Calculations on GaCdPr in P-62m, hexagonal with r2SCAN (remark: metallic, and in good metals electrons carry most of the heat) yield a Pugh's ductility index (B/G) of 1.54, a longitudinal sound velocity of 4.08 km/s, a transverse wave speed cT of 2.41 km/s, a mean sound speed of 2.67 km/s, a Debye temperature of 275 K and a κL,min of 0.59 W/(m·K).
With r2SCAN, we obtain for Cr2MnAg2S6 in C2/m, monoclinic a Pugh's ductility index (B/G) of 2.92, a longitudinal sound velocity of 3.97 km/s, a transverse wave speed cT of 1.92 km/s, a mean sound speed of 2.16 km/s, a Debye temperature of 235 K and a κL,min of 0.58 W/(m·K).
With r2SCAN, we obtain for La8Ir5Pt in I-4 (remark: metallic, and in good metals electrons carry most of the heat) a Pugh's ductility index (B/G) of 3.71, a longitudinal sound velocity of 3.05 km/s, a transverse wave speed cT of 1.36 km/s, a mean sound speed of 1.54 km/s, a Debye temperature of 154 K and a κL,min of 0.36 W/(m·K).
With r2SCAN+rVV10, we obtain for IrCa3 in Cmcm, orthorhombic (remark: metallic, and in good metals electrons carry most of the heat) a Pugh's ductility index (B/G) of 1.78, a longitudinal sound velocity of 3.49 km/s, a transverse wave speed cT of 1.98 km/s, a mean sound speed of 2.20 km/s, a Debye temperature of 214 K and a κL,min of 0.44 W/(m·K).